* amorphous InGaZnO4 (cooled at 3 K/ps), O atom (neighbours Ga at 1.79 Å (which has 3 O), In at 2.14 Å (5 O), In at 2.25 Å (6 O); 1.99 Å from the defect) at an O vacancy (charge +2; the missing O was bonded to 1 In and 2 Ga; nearest metals Ga at 2.2 Å, In at 2.5 Å, Ga at 2.7 Å, Ga at 3.2 Å and In at 3.7 Å): r2SCAN with half a core hole (remark: such values missed their lab check; a learned potential made the glass; includes a lasting rearrangement of the glass) shift of the onset of the O K-edge absorption (relative to the same atom without the defect) 0.07 eV, shift of the centroid of the O K-edge absorption (relative to the same atom without the defect) -0.47 eV
* amorphous ternary oxide containing indium and gallium in a mole ratio of 1 to 1, O atom (neighbours Ga at 1.83 Å (which has 4 O), Ga at 1.92 Å (4 O), In at 2.12 Å (5 O); 3.94 Å from the defect) at an O vacancy (charge +2; the missing O was bonded to 1 In and 2 Ga; nearest metals Ga at 1.7 Å, Ga at 1.8 Å, In at 2.1 Å, Ga at 3.0 Å and Ga at 3.2 Å): r2SCAN with a full core hole (remark: such values missed their lab check; a learned potential made the glass) shift of the onset of the O K-edge absorption (relative to the same atom without the defect) 0.39 eV, shift of the centroid of the O K-edge absorption (relative to the same atom without the defect) -0.32 eV
* amorphous In-Ga-Zn-O (In:Ga:Zn = 2:1:2), O atom (neighbours Zn at 1.97 Å (which has 4 O), In at 2.13 Å (6 O), Zn at 2.13 Å (4 O), In at 2.15 Å (5 O); 2.89 Å from the defect) at an O vacancy (charge +2; the missing O was bonded to 2 Ga and 1 Zn; nearest metals Zn at 2.1 Å, Ga at 2.3 Å, Ga at 2.8 Å, Zn at 3.1 Å and In at 3.1 Å): r2SCAN with a full core hole (remark: such values missed their lab check; a learned potential made the glass) shift of the onset of the O K-edge absorption (relative to the same atom without the defect) -0.18 eV, shift of the centroid of the O K-edge absorption (relative to the same atom without the defect) 0.20 eV
* amorphous In-Ga-Zn-O (In:Ga:Zn = 5:1:3), O atom (neighbours Ga at 1.89 Å (which has 4 O), Zn at 2.02 Å (4 O), In at 2.24 Å (6 O), In at 2.42 Å (5 O); 2.7 Å from the defect) at an O vacancy (charge 0; the missing O was bonded to 4 In; nearest metals In at 1.7 Å, In at 1.9 Å, In at 2.1 Å, In at 2.6 Å and Zn at 3.2 Å): LAK with a full core hole on r2SCAN geometries (remark: such values missed their lab check; a learned potential made the glass; it may ionize in a larger cell) shift of the onset of the O K-edge absorption (relative to the same atom without the defect) 0.05 eV, shift of the centroid of the O K-edge absorption (relative to the same atom without the defect) -0.39 eV
* amorphous In-Ga-Zn-O (In:Ga:Zn = 4:2:3), O atom (neighbours Zn at 2.02 Å (which has 4 O), Zn at 2.05 Å (4 O), Zn at 2.11 Å (4 O), In at 2.13 Å (5 O); 2.62 Å from the defect) at an O vacancy (charge 0; the missing O was bonded to 2 In, 1 Ga and 1 Zn; nearest metals In at 1.7 Å, Zn at 1.9 Å, In at 2.5 Å, Ga at 2.6 Å and Zn at 3.5 Å): r2SCAN with a full core hole (remark: such values missed their lab check; a learned potential made the glass; it may ionize in a larger cell) shift of the onset of the O K-edge absorption (relative to the same atom without the defect) -0.15 eV, shift of the centroid of the O K-edge absorption (relative to the same atom without the defect) -0.21 eV
* amorphous In-Ga-Zn-O (In:Ga:Zn = 1:2:1), O atom (neighbours Ga at 1.81 Å (which has 4 O), Zn at 1.95 Å (4 O), In at 2.28 Å (4 O); 3.19 Å from the defect) at an O vacancy (charge 0; the missing O was bonded to 1 In and 2 Ga; nearest metals Ga at 1.4 Å, In at 1.7 Å, Ga at 2.9 Å, Zn at 3.3 Å and Ga at 3.4 Å): r2SCAN with a full core hole (remark: such values missed their lab check; a learned potential made the glass) shift of the onset of the O K-edge absorption (relative to the same atom without the defect) -0.46 eV, shift of the centroid of the O K-edge absorption (relative to the same atom without the defect) 0.04 eV
* amorphous In-Ga-Zn-O (In:Ga:Zn = 1:1:2), O atom (neighbours Zn at 1.95 Å (which has 5 O), Zn at 1.96 Å (4 O), Zn at 2.07 Å (4 O), In at 2.20 Å (4 O); 3.38 Å from the defect) at an O vacancy (charge 0; the missing O was bonded to 2 In and 2 Zn; nearest metals Zn at 1.7 Å, In at 1.7 Å, In at 2.3 Å, Zn at 3.0 Å and Ga at 3.5 Å): r2SCAN with a full core hole (remark: such values missed their lab check; a learned potential made the glass; the structure isn't a minimum in HSE06) shift of the onset of the O K-edge absorption (relative to the same atom without the defect) -0.02 eV, shift of the centroid of the O K-edge absorption (relative to the same atom without the defect) 0.13 eV
* amorphous In-Ga-Zn oxide (In:Ga:Zn = 10:1:1), O atom (of a hydroxyl; neighbours In at 2.24 Å (which has 6 O), In at 2.28 Å (6 O), In at 2.36 Å (6 O); H at 0.974 Å; 0.97 Å from the defect) at interstitial H (charge +1; as a hydroxyl; nearest metals In at 2.5 Å, In at 2.6 Å, In at 2.7 Å, In at 2.9 Å and In at 3.1 Å): LAK with a full core hole on r2SCAN geometries (remark: such values missed their lab check; a learned potential made the glass; includes a lasting rearrangement of the glass) shift of the onset of the O K-edge absorption (relative to the same atom without the defect) 2.24 eV, shift of the centroid of the O K-edge absorption (relative to the same atom without the defect) 1.03 eV
* amorphous In-Ga-Zn-O (In:Ga:Zn = 3:1:1), O atom (of a hydroxyl; neighbours Zn at 1.99 Å (which has 4 O), In at 2.13 Å (5 O), Zn at 2.41 Å (5 O); H at 1.000 Å; 1.0 Å from the defect) at interstitial H (charge +1; as a hydroxyl; nearest metals Zn at 2.4 Å, Zn at 2.4 Å, In at 2.6 Å, Zn at 2.8 Å and Zn at 2.9 Å): LAK with a full core hole on r2SCAN geometries (remark: such values missed their lab check; a learned potential made the glass) shift of the onset of the O K-edge absorption (relative to the same atom without the defect) 1.80 eV, shift of the centroid of the O K-edge absorption (relative to the same atom without the defect) 1.11 eV
* amorphous In-Ga-Zn-O (In:Ga:Zn = 2:1:1), O atom (of a hydroxyl; neighbours In at 2.18 Å (which has 5 O), In at 2.28 Å (6 O), In at 2.38 Å (5 O); H at 0.977 Å; 0.98 Å from the defect) at interstitial H (charge +1; as a hydroxyl; nearest metals In at 2.6 Å, Ga at 2.6 Å, In at 2.7 Å, Ga at 2.8 Å and In at 2.8 Å): r2SCAN with half a core hole (remark: such values missed their lab check; a learned potential made the glass) shift of the onset of the O K-edge absorption (relative to the same atom without the defect) 2.47 eV, shift of the centroid of the O K-edge absorption (relative to the same atom without the defect) 1.56 eV
* amorphous In2O3, O atom (neighbours In at 2.05 Å (which has 4 O), In at 2.12 Å (6 O), In at 2.20 Å (5 O); 2.12 Å from the defect) at an O vacancy (charge +2; the missing O was bonded to 4 In; nearest metals In at 2.2 Å, In at 2.5 Å, In at 2.9 Å, In at 3.0 Å and In at 3.6 Å): r2SCAN with half a core hole (remark: such values missed their lab check; a learned potential made the glass) shift of the onset of the O K-edge absorption (relative to the same atom without the defect) -0.36 eV, shift of the centroid of the O K-edge absorption (relative to the same atom without the defect) -0.59 eV
* amorphous In-Ga-Zn oxide (In:Ga:Zn = 1:3:6), O atom (of those within 4 Å) whose 1s level changes most at an O vacancy (charge +2): LAK with a full core hole on r2SCAN geometries (remark: such values missed their lab check; a learned potential made the glass; some sites aren't minima in HSE06; some sites include a lasting rearrangement of the glass) shift of the onset of the O K-edge absorption (relative to the same atom without the defect, mean over the 3 sites where it's bonded to 2 Ga and 1 Zn) -0.25 eV, shift of the onset of the O K-edge absorption (relative to the same atom without the defect, mean over the 3 sites where it's bonded to 1 In, 1 Ga and 1 Zn) -0.22 eV, shift of the onset of the O K-edge absorption (relative to the same atom without the defect, mean over the 4 sites where it's bonded to 1 In, 1 Ga and 2 Zn) -0.09 eV, shift of the centroid of the O K-edge absorption (relative to the same atom without the defect, mean over 17 sites) -0.03 eV, shift of the centroid of the O K-edge absorption (relative to the same atom without the defect, lowest of 17 sites) -0.49 eV, shift of the centroid of the O K-edge absorption (relative to the same atom without the defect, highest of 17 sites) 0.31 eV